rVV10 predicts that the (10-10) facet of Pb4Cd2Se5Te [P-3m1] (11.0 Å thick film) has a VBM depth below vacuum of 5.20 eV. BEEF-vdW gives Ti4TaRu3Al2 [P4mm] a density of electronic states g(E) within roughly 0.2 eV on either side of the Fermi level of 0.992 states/eV per atom. PET-OMAD-S (machine-learned potential) gives the (1 0 0) facet of WIr3 [Pmmn] (8.7 Å thick film) a surface energy γ of 2.74 J/m^2. rev-vdW-DF2 gives the (100) surface of Sr2Pt2Sn [C2/c] (9.8 Å film) (remark: doubtful) a density of electronic states g(E) within roughly 0.2 eV on either side of the Fermi level of 0.388 states/eV per atom. r2SCAN+rVV10 predicts that a neutral Si vacancy (site 4 of 5) in SnSi11 [C222] (24-atom cell, Sn-rich) (remark: doubtful: it includes the strain energy of another functional's geometry) has an energy of formation of 3.62 eV. r2SCAN+rVV10 gives the (0 1 0) facet of Ni2GaS3 [Cc] (10.8 Å thick film) a surface energy γ of 0.80 J/m^2. N12 predicts that silver incorporated on the hafnium sublattice (Ag_Hf) (13-fold site) in Hf5Te4 [I4/m] (1/15 substitution) (remark: doubtful: it includes the strain energy of another functional's geometry) has a substitutional energy of 2.00 eV. vdW-DF2 gives the (10-11) facet of RuRh [P-3m1] (9.0 Å thick film) (remark: doubtful: it includes the strain energy of another functional's geometry) a surface energy γ of 2.17 J/m^2. HSE06 predicts that the (100) surface of In3Se2 [Fdd2] (6.1 Å film) (remark: doubtful) has an electron work function of 4.68 eV. rev-vdW-DF2 predicts that an atomically thin sheet of ordered Sn0.5Ge0.5Se2 [P21/m] (1-layer slab) (remark: doubtful: the gap is so narrow that the bands may be crossed or inverted) has a theoretical Eg^dir of 0.240 eV. HISS predicts that Ni2AlP [P21/c] has a density of electronic states g(E) within roughly 0.4 eV on either side of the Fermi level of 0.201 states/eV per atom. BEEF-vdW gives Fe3Pt5CoNi [Pm] a density of electronic states g(E) within roughly 0.4 eV on either side of the Fermi level of 0.905 states/eV per atom, a spin polarization near the Fermi level of -52.64 %, a highest spin moment of any atom of 3.072 μB and an energy of mixing ΔE_mix (reference states: Fe3Pt5Ni2 and Fe3Pt5Co2, both in space group P2/m) of 1.161 meV per atom. r2SCAN predicts that the (1 0 0) facet of Cr3NAs [I4/mcm] (10.5 Å thick film) (remark: doubtful: the cells may be in different spin or electronic states, so their differences needn't come from the stated change) has a density of electronic states g(E) within roughly 0.2 eV on either side of the Fermi level of 0.370 states/eV per atom, a spin polarization near the Fermi level of 62.46 % and a highest spin moment of any atom of 2.926 μB. SG4 predicts that Ba6Au3Cu9Zn2As10 [P2] (far pair) (remark: doubtful: it includes the strain energy of another functional's geometry) has a defect pairing energy (negative when pairing is favourable) of 0.350 eV. PBEsol predicts that a neutral cobalt-on-hafnium antisite (Co_Hf) in Hf2Co3Si4 [P21/c] (36-atom cell, μi = μi(pure element)) has an energy of formation of 2.81 eV. r2SCAN predicts that the (0 0 1) facet of Sc3Hf2N4 [C2/m] (13.4 Å thick film) has an electron work function of 3.70 eV. HISS gives MnSbTe [P3m1] a net magnetization of 1.00 Bohr magnetons per atom. DD-PBE0 predicts that indium incorporated on the germanium sublattice (In_Ge) in Ba2GeAs2 [P21/c] (1/8 substitution) (remark: doubtful) has a theoretical maximum gap around the Fermi energy of 0.388 eV. HSEsol predicts that the (11-20) surface of LaHfSbO6 [P312] (5.4 Å film) has a theoretical Eg^dir of 4.201 eV. HSE06 gives niobium incorporated on the palladium sublattice (Nb_Pd) in kotulskite (palladium monotelluride) (1/16 substitution) (remark: doubtful: it includes the strain energy of another functional's geometry) a substitutional energy of 0.71 eV. HSEsol gives the (0 0 1) facet of Nb8Ir [Fmmm] (13.7 Å thick film) a density of electronic states g(E) within roughly 0.2 eV on either side of the Fermi level of 0.739 states/eV per atom. r2SCAN+rVV10 gives LaCoSb2 [P4/nmm] a density of electronic states g(E) within roughly 0.2 eV on either side of the Fermi level of 0.487 states/eV per atom, a spin polarization near the Fermi level of -26.04 % and a highest spin moment of any atom of 1.354 μB. OFR2 gives a neutral oxygen interstitial (O_i) in La2AgSi3 [P-6m2] (24-atom cell, μi = μi(pure element)) (remark: doubtful: it includes the strain energy of another functional's geometry) an energy of formation of -3.81 eV. r2SCAN gives molybdenum incorporated on the tantalum sublattice (Mo_Ta) in K2TaNbO6 [Cm] (1/4 substitution) a substitutional energy of 4.04 eV.